the aqueous equilibrium [SiO2(OH)2]²⁻ + HF ⇌ [SiO2F(OH)]²⁻ + H2O; ωB97M-V/SMD//B3LYP-D4 with no outer waters (remark: not checked against measurements, and ωB97M-V/SMD's mean absolute error on binding constants is 8.1 log units); logarithm of the equilibrium constant (log_10 K) at 25 °C 10.4; Δ$_{r}$G° at 25 °C -59.3 kJ/mol
ligand-exchange equilibrium [SiO(OH)$_{3}$]⁻ + C$_{4}$H$_{6}$O$_{5}$ ⇌ [Si(C$_{4}$H$_{4}$O$_{5}$)(OH)$_{3}$]⁻ + H$_{2}$O in water, ligand, in any protonation state: L-malate; DLPNO-CCSD(T)/CBS//B3LYP-D4 plus ωB97M-V/SMD solvation with no outer waters (remark: not checked against measurements, and ωB97M-V/SMD's mean absolute error on binding constants is 8.1 log units); logarithm of the equilibrium constant (log_10 K) at 25 °C 9.9
the aqueous equilibrium [MoO2Cl(OH)(H2O)2] + Cl⁻ + H⁺ ⇌ [MoO2Cl2(H2O)2] + H2O; ωB97M-V/SMD//B3LYP-D4 with no outer waters and a literature proton hydration energy (remark: not checked against measurements, and ωB97M-V/SMD's mean absolute error on binding constants is 8.1 log units); logarithm of the equilibrium constant (log_10 K) at 25 °C 3.0; Δ$_{r}$G° at 25 °C -17.4 kJ/mol
reaction [Hf(OH)$_{4}$(H$_{2}$O)$_{2}$] + C$_{2}$H$_{5}$NO$_{2}$ ⇌ [Hf(C$_{2}$H$_{4}$NO$_{2}$)(OH)$_{3}$(H$_{2}$O)$_{2}$] + H$_{2}$O in aqueous solution, ligand, in any protonation state: acetohydroxamate; ωB97M-V/SMD//B3LYP-D4 with 12 explicit outer waters plus a DLPNO-CCSD(T) correction found without them (remark: not checked against measurements, and ωB97M-V/SMD's mean absolute error on binding constants is 1.8 log units); logarithm of the equilibrium constant (log_10 K) at 25 °C 8.1
aqueous-phase ligand substitution step [Ge(HO$_{2}$)$_{2}$(OH)$_{4}$]²⁻ + H$_{2}$O$_{2}$ ⇄ [Ge(HO$_{2}$)$_{3}$(OH)$_{3}$]²⁻ + H$_{2}$O, ligand, in any protonation state: peroxide; ωB97M-V/SMD//B3LYP-D4 with 12 explicit outer waters (remark: not checked against measurements, and ωB97M-V/SMD's mean absolute error on binding constants is 1.8 log units); logarithm of the equilibrium constant (log_10 K) at 25 °C -1.4; Δ$_{r}$G° at 25 °C 8.0 kJ/mol
aqueous equilibrium [Sb(OH)3] + HSO4⁻ + H2O + H⁺ ⇌ [Sb(SO4)(OH)(H2O)3], ligand, in any protonation state: sulfate; ωB97M-V/SMD//B3LYP-D4 with 12 explicit outer waters (remark: not checked against measurements, and ωB97M-V/SMD's mean absolute error on binding constants is 1.8 log units); logarithm of the equilibrium constant (log_10 K) at 25 °C 1.0; Δ$_{r}$G° at 25 °C -5.5 kJ/mol
aqueous-phase ligand substitution step [MoO$_{4}$]²⁻ + C$_{2}$H$_{4}$O$_{3}$ ⇄ [MoO$_{3}$(C$_{2}$H$_{2}$O$_{3}$)]²⁻ + H$_{2}$O, ligand, in any protonation state: glycolate; ωB97M-V/SMD//B3LYP-D4 with 12 explicit outer waters plus a DLPNO-CCSD(T) correction found without them (remark: not checked against measurements, and ωB97M-V/SMD's mean absolute error on binding constants is 1.8 log units); logarithm of the equilibrium constant (log_10 K) at 25 °C 4.2
reaction [Ti(OH)$_{4}$(H$_{2}$O)$_{2}$] + H$_{3}$PO$_{4}$ ⇌ [TiO(HPO$_{4}$)(H$_{2}$O)$_{4}$] + H$_{2}$O in aqueous solution, ligand, in any protonation state: phosphate; DLPNO-CCSD(T)/CBS//B3LYP-D4 plus ωB97M-V/SMD solvation with no outer waters (remark: not checked against measurements, and ωB97M-V/SMD's mean absolute error on binding constants is 8.1 log units); logarithm of the equilibrium constant (log_10 K) at 25 °C 14.4
reaction [MoO$_{2}$(C$_{3}$H$_{3}$O$_{4}$)(OH)(H$_{2}$O)] + C$_{3}$H$_{4}$O$_{4}$ ⇌ [MoO$_{2}$(C$_{3}$H$_{3}$O$_{4}$)$_{2}$(H$_{2}$O)] + H$_{2}$O in aqueous solution, ligand, in any protonation state: malonate; PBE0-D3(BJ)/SMD//B3LYP-D4 with no outer waters (remark: not checked against measurements, and ωB97M-V/SMD's mean absolute error on binding constants is 8.1 log units); logarithm of the equilibrium constant (log_10 K) at 25 °C -1.4
aqueous equilibrium [SbCl(OH)2] + Cl⁻ + H⁺ ⇌ [SbCl2(OH)(H2O)]; ωB97M-V/SMD//B3LYP-D4 with 12 explicit outer waters (remark: not checked against measurements, and ωB97M-V/SMD's mean absolute error on binding constants is 1.8 log units); logarithm of the equilibrium constant (log_10 K) at 25 °C 0.8; Δ$_{r}$G° at 25 °C -4.4 kJ/mol
aqueous equilibrium [ReO3(OH)(H2O)] + Cl⁻ + H⁺ ⇌ [ReO3Cl(H2O)2]; ωB97M-V/C-PCM//B3LYP-D4 with no outer waters and a literature proton hydration energy (remark: not checked against measurements, and ωB97M-V/SMD's mean absolute error on binding constants is 8.1 log units); logarithm of the equilibrium constant (log_10 K) at 25 °C -3.4
reaction [Hf(H$_{3}$SiO$_{4}$)(OH)$_{3}$(H$_{2}$O)$_{2}$] + H$_{4}$SiO$_{4}$ ⇌ [Hf(H$_{3}$SiO$_{4}$)$_{2}$(OH)$_{2}$(H$_{2}$O)$_{2}$] + H$_{2}$O in aqueous solution, ligand, in any protonation state: silicate; r²SCAN-D4/SMD//B3LYP-D4 with no outer waters (remark: not checked against measurements, and ωB97M-V/SMD's mean absolute error on binding constants is 8.1 log units); logarithm of the equilibrium constant (log_10 K) at 25 °C 4.6
reaction [Hf(OH)$_{4}$(H$_{2}$O)$_{2}$] + NH$_{2}$OH ⇌ [Hf(NH$_{2}$O)(OH)$_{3}$(H$_{2}$O)$_{2}$] + H$_{2}$O in aqueous solution, ligand, in any protonation state: hydroxylamine; PBE0-D3(BJ)/SMD//B3LYP-D4 with 12 explicit outer waters (remark: not checked against measurements, and ωB97M-V/SMD's mean absolute error on binding constants is 1.8 log units); logarithm of the equilibrium constant (log_10 K) at 25 °C 6.0
reaction [MoO$_{2}$(C$_{2}$H$_{4}$NO$_{2}$)(OH)(H$_{2}$O)] + C$_{2}$H$_{5}$NO$_{2}$ ⇌ [MoO$_{2}$(C$_{2}$H$_{4}$NO$_{2}$)(C$_{2}$H$_{5}$NO$_{2}$)(OH)] + H$_{2}$O in aqueous solution, ligand, in any protonation state: glycinate; ωB97M-V/SMD//B3LYP-D4 with 12 explicit outer waters (remark: not checked against measurements, and ωB97M-V/SMD's mean absolute error on binding constants is 1.8 log units); logarithm of the equilibrium constant (log_10 K) at 25 °C 1.1; Δ$_{r}$G° at 25 °C -6.4 kJ/mol
aqueous-phase ligand substitution step [GeF(OH)$_{5}$]²⁻ + HF ⇄ [GeF$_{2}$(OH)$_{4}$]²⁻ + H$_{2}$O; ωB97M-V/SMD//B3LYP-D4 with no outer waters (remark: not checked against measurements, and ωB97M-V/SMD's mean absolute error on binding constants is 8.1 log units); logarithm of the equilibrium constant (log_10 K) at 25 °C 10.9; Δ$_{r}$G° at 25 °C -62.3 kJ/mol
ligand-exchange equilibrium [MoO$_{3}$(OH)]⁻ + C$_{2}$H$_{6}$O$_{2}$ ⇌ [MoO$_{3}$(C$_{2}$H$_{5}$O$_{2}$)]⁻ + H$_{2}$O in water, ligand, in any protonation state: ethylene glycol; r²SCAN-D4/SMD//B3LYP-D4 with no outer waters (remark: not checked against measurements, and ωB97M-V/SMD's mean absolute error on binding constants is 8.1 log units); logarithm of the equilibrium constant (log_10 K) at 25 °C -1.1
reaction [Hf(OH)$_{4}$(H$_{2}$O)$_{2}$] + CH$_{2}$O$_{2}$ ⇌ [Hf(CHO$_{2}$)(OH)$_{3}$(H$_{2}$O)$_{2}$] + H$_{2}$O in aqueous solution, ligand, in any protonation state: formate; PBE0-D3(BJ)/SMD//B3LYP-D4 with no outer waters (remark: not checked against measurements, and ωB97M-V/SMD's mean absolute error on binding constants is 8.1 log units); logarithm of the equilibrium constant (log_10 K) at 25 °C 6.8
the aqueous equilibrium [WO4]²⁻ + C2H5NO2 ⇌ [WO3(C2H4NO2)(OH)]²⁻, ligand, in any protonation state: glycinate; ωB97M-V/SMD//B3LYP-D4 with 12 explicit outer waters plus a DLPNO-CCSD(T) correction found without them (remark: not checked against measurements, and ωB97M-V/SMD's mean absolute error on binding constants is 1.8 log units); logarithm of the equilibrium constant (log_10 K) at 25 °C -0.6
aqueous equilibrium [SiO(OH)3]⁻ + C2H5NO2 ⇌ [Si(C2H4NO2)(OH)4]⁻, ligand, in any protonation state: glycinate; LC-ωPBE-D3(BJ)/SMD//B3LYP-D4 with no outer waters (remark: not checked against measurements, and ωB97M-V/SMD's mean absolute error on binding constants is 8.1 log units); logarithm of the equilibrium constant (log_10 K) at 25 °C -1.0
the aqueous equilibrium [SiF3(OH)2]⁻ + HF ⇌ [SiF4(OH)]⁻ + H2O; ωB97M-V/C-PCM//B3LYP-D4 with no outer waters (remark: not checked against measurements, and ωB97M-V/SMD's mean absolute error on binding constants is 8.1 log units); logarithm of the equilibrium constant (log_10 K) at 25 °C 6.6
aqueous-phase ligand substitution step [MoO$_{4}$]²⁻ + C$_{2}$H$_{5}$NO$_{2}$ ⇄ [MoO$_{3}$(C$_{2}$H$_{3}$NO$_{2}$)]²⁻ + H$_{2}$O, ligand, in any protonation state: acetohydroxamate; PBE0-D3(BJ)/SMD//B3LYP-D4 with 12 explicit outer waters (remark: not checked against measurements, and ωB97M-V/SMD's mean absolute error on binding constants is 1.8 log units); logarithm of the equilibrium constant (log_10 K) at 25 °C -3.8
the aqueous equilibrium [Hf(OH)6]²⁻ + C4H6O6 ⇌ [Hf(C4H3O6)(OH)3(H2O)]²⁻ + 2 H2O, ligand, in any protonation state: L-tartrate; DLPNO-CCSD(T)/CBS//B3LYP-D4 plus ωB97M-V/SMD solvation with no outer waters (remark: not checked against measurements, and ωB97M-V/SMD's mean absolute error on binding constants is 8.1 log units); logarithm of the equilibrium constant (log_10 K) at 25 °C 23.4
aqueous-phase ligand substitution step [TiO(OH)$_{4}$]²⁻ + C$_{4}$H$_{6}$O$_{6}$ ⇄ [Ti(C$_{4}$H$_{3}$O$_{6}$)(OH)$_{3}$(H$_{2}$O)]²⁻ + H$_{2}$O, ligand, in any protonation state: L-tartrate; ωB97M-V/SMD//B3LYP-D4 with no outer waters (remark: not checked against measurements, and ωB97M-V/SMD's mean absolute error on binding constants is 8.1 log units); logarithm of the equilibrium constant (log_10 K) at 25 °C 23.9; Δ$_{r}$G° at 25 °C -136.6 kJ/mol
aqueous-phase ligand substitution step [SiO$_{2}$(OH)$_{2}$]²⁻ + C$_{6}$H$_{6}$O$_{2}$ ⇄ [SiO(C$_{6}$H$_{4}$O$_{2}$)(OH)$_{2}$]²⁻ + H$_{2}$O, ligand, in any protonation state: catecholate; ωB97M-V/C-PCM//B3LYP-D4 with no outer waters (remark: not checked against measurements, and ωB97M-V/SMD's mean absolute error on binding constants is 8.1 log units); logarithm of the equilibrium constant (log_10 K) at 25 °C 11.7
aqueous equilibrium [ZrCl(OH)(H2O)6]²⁺ + Cl⁻ + H⁺ ⇌ [ZrCl2(H2O)6]²⁺ + H2O; PBE0-D3(BJ)/SMD//B3LYP-D4 with 12 explicit outer waters (remark: not checked against measurements, and ωB97M-V/SMD's mean absolute error on binding constants is 1.8 log units); logarithm of the equilibrium constant (log_10 K) at 25 °C -3.7
the aqueous equilibrium [MoO4]²⁻ + C3H4O4 ⇌ [MoO3(C3H2O4)(H2O)]²⁻, ligand, in any protonation state: malonate; LC-ωPBE-D3(BJ)/SMD//B3LYP-D4 with no outer waters (remark: not checked against measurements, and ωB97M-V/SMD's mean absolute error on binding constants is 8.1 log units); logarithm of the equilibrium constant (log_10 K) at 25 °C 4.7
the aqueous equilibrium [Sn(OH)4(H2O)2] + C5H8O2 ⇌ [Sn(C5H7O2)(OH)3(H2O)] + 2 H2O, ligand, in any protonation state: acetylacetonate; ωB97M-V/C-PCM//B3LYP-D4 with no outer waters (remark: not checked against measurements, and ωB97M-V/SMD's mean absolute error on binding constants is 8.1 log units); logarithm of the equilibrium constant (log_10 K) at 25 °C 5.7
aqueous equilibrium [ZrF2(OH)2(H2O)2] + HF + H2O ⇌ [ZrF3(OH)(H2O)4]; PBE0-D3(BJ)/SMD//B3LYP-D4 with no outer waters (remark: not checked against measurements, and ωB97M-V/SMD's mean absolute error on binding constants is 8.1 log units); logarithm of the equilibrium constant (log_10 K) at 25 °C 2.5
the aqueous equilibrium [Ge(OH)4] + C2H4O2 ⇌ [Ge(C2H3O2)(OH)3(H2O)], ligand, in any protonation state: acetate; ωB97M-V/SMD//B3LYP-D4 with no outer waters (remark: not checked against measurements, and ωB97M-V/SMD's mean absolute error on binding constants is 8.1 log units); logarithm of the equilibrium constant (log_10 K) at 25 °C -5.5; Δ$_{r}$G° at 25 °C 31.4 kJ/mol
the aqueous equilibrium [WOF4(OH)]⁻ + HF ⇌ [WOF5]⁻ + H2O; PBE0-D3(BJ)/SMD//B3LYP-D4 with no outer waters (remark: not checked against measurements, and ωB97M-V/SMD's mean absolute error on binding constants is 8.1 log units); logarithm of the equilibrium constant (log_10 K) at 25 °C 3.0
ligand-exchange equilibrium [MoO$_{3}$(C$_{2}$H$_{3}$O$_{2}$)(H$_{2}$O)]⁻ + C$_{2}$H$_{4}$O$_{2}$ ⇌ [MoO$_{3}$(C$_{2}$H$_{3}$O$_{2}$)(C$_{2}$H$_{4}$O$_{2}$)]⁻ + H$_{2}$O in water, ligand, in any protonation state: acetate; r²SCAN-D4/SMD//B3LYP-D4 with 12 explicit outer waters (remark: not checked against measurements, and ωB97M-V/SMD's mean absolute error on binding constants is 1.8 log units); logarithm of the equilibrium constant (log_10 K) at 25 °C -0.7
the aqueous equilibrium [Hf(OH)4(H2O)2] + C5H8O2 ⇌ [Hf(C5H7O2)(OH)3(H2O)] + 2 H2O, ligand, in any protonation state: acetylacetonate; r²SCAN-D4/SMD//B3LYP-D4 with 12 explicit outer waters (remark: not checked against measurements, and ωB97M-V/SMD's mean absolute error on binding constants is 1.8 log units); logarithm of the equilibrium constant (log_10 K) at 25 °C 10.1